First-principles data

Q: What does r2SCAN give for BiLiRhSc in F4̄3m?
A: The net moment is 0.00 μB/atom.

Task: estimate the r2SCAN+U result for BiCdFeO₆Sr in R3.
Answer: density 7.23 g/cm³ and energy above competing phases 48 meV/atom

Q: What does r2SCAN give for Bi₂O₆SiSr in Cmc2₁?
A: The energy of formation is -2.26 eV/atom.

Task: estimate the r2SCAN result for AgOF in P-1.
Answer: volume 14.9 Å³/atom

Task: estimate the r2SCAN+rVV10 result for CMn₅P₂ in Pbam (NSP calculation).
Answer: energy of formation -0.11 eV/atom

Q: What does r2SCAN give for BiSi₃Sn₃ in P3̄m1?
A: The volume is 27.6 Å³/atom.

Task: estimate the r2SCAN+U result for BaFe₂O₆Ti in R3m.
Answer: density 5.51 g/cm³ and energy above competing phases 41 meV/atom

Task: estimate the r2SCAN result for OV₂ in C2/m.
Answer: shear modulus 134 GPa and Young's modulus 318 GPa

Q: What does r2SCAN+rVV10 give for PdC in P-3 (remark: the magnetic order is undecided)?
A: The largest atomic moment is 0.48 μB, the magnetisation is 0.21 T, the size of the spin polarisation at Fermi level is 79 % and the lead of parallel spins over the best other order is 0.0 meV per magnetic atom.

Task: estimate the r2SCAN+DMFT at 600 K with a fixed double counting, paramagnetic result for Ca₂CoN₂Ni in P4₂/mnm (double counting: fixed, bands: r2scan, kelvin: 600).
Answer: paramagnet's gap by DMFT 0.0 eV and paramagnet's largest lasting local moment along one axis by DMFT 1.26 μB

Q: What does r2SCAN give for a (112̄0)-oriented Li₂Mo₃N₆V surface in P6₃/mcm?
A: The work function is 3.73 eV.

When CoSi (P213) is measured, the work function is 4.87 eV (polycrystal).
Q: What does PBEsol give for a (201)-oriented ε-CoSi surface (NSP calculation)?
A: The work function is 4.88 eV.

Task: estimate the r2SCAN+rVV10 result for C4Sb in C2/m.
Answer: calculated least direct gap 1.02 eV

Q: What does r2SCAN give for Ba₃Ir₂O₉ in P6₃/mmc?
A: The energy of formation is -1.91 eV/atom.

Task: estimate the r2SCAN+rVV10 result for Lu2In3P5 in R3m.
Answer: volume 23.9 Å³/atom

Q: What does r2SCAN+rVV10 give for Cu₂O₅Sn₂ in P1?
A: The net moment is 0.04 μB/atom.